First-principles data

crystal  symmetry  system  method  remark  result
Ca2Au2Cu  Immm  -  r2SCAN meta-GGA  -  energy of formation -0.61 eV per atom
A15 Ta3Au  -  -  SCAN+rVV10  doubtful: the average over energy may be far from the value at the Fermi level itself, and can even change the other way  density of states within about 0.4 eV of the Fermi level 1.067 states/eV per atom
Ba2CaRuO6  I4/m  neutral vacancy on the O sublattice (site 1 of 2), 30 atoms/cell  PBEsol+DMFT  not the ground state  largest lasting moment of a d shell in the paramagnet 2.210 μB; largest instantaneous moment of a d shell 2.562 μB
Li2CuSn2  I4_1/amd  (001) surface plane, 9.6 Å thick film  PET-OMat-S (machine-learned potential)  -  surface energy 0.78 J/m²
C-type La2O3  -  K at the La position (site 1 of 2), 1-in-16 replacement  r2SCAN meta-GGA  -  net spin moment of the cell 2 μB; largest spin moment on one atom 0.152 μB
Ga8Te3Se3S2  Cm  Cd at the Ga position (site 4 of 8), 1-in-16 replacement  HSE06+D3(BJ)  doubtful: it includes the strain energy of another functional's geometry  substitution energy 0.98 eV
Au2Ag  Cmcm  (100) surface plane, 6.1 Å thick film  r2SCAN+D3(BJ)  -  surface energy 1.45 J/m²
ordered Ta0.8Nb0.2  I4/m  neutral antisite Ta on the Nb sublattice, 25 atoms/cell  r2SCAN+SOC  -  density of states within about 0.4 eV of the Fermi level 1.301 states/eV per atom
CoNiCu2  R-3m  (11-20) surface plane, 3.7 Å thick film  r2SCAN+SOC  -  work function 4.45 eV
ZnCdHg2Te4  P-42m  -  r2SCAN meta-GGA  -  mean electron mass 0.03 electron masses
Ta4WC2N3  P3m1  -  rMGGAC  -  density of states within about 0.4 eV of the Fermi level 0.269 states/eV per atom
MoPt9Cu2  P4/mmm  neutral antisite Pt on the Cu sublattice, 48-atom supercell, referenced to the pure elements  SevenNet-0 (machine-learned potential)  -  defect formation energy 0.52 eV